We ran r2SCAN meta-GGA on TiMo$_7$ [R$\bar{3}$m] and found that its resistivity times mean free path along worst axis is 10.4 ×10⁻¹⁶ Ω m².
When BaPtCu2 [R3m] is calculated with r2SCAN meta-GGA, the resistivity times mean free path along worst axis is 35.2 ×10⁻¹⁶ Ω m².
When Rh$_2$AuSi [P4/mmm] is calculated with r2SCAN meta-GGA, the resistivity times mean free path along worst axis is 17.6 ×10⁻¹⁶ Ω m².
We ran r2SCAN meta-GGA on Ti$_4$SnS$_8$ [R$\bar{3}$m] and found that its resistivity times mean free path along worst axis is 193 ×10⁻¹⁶ Ω m² and its spin polarisation of current is 19 %.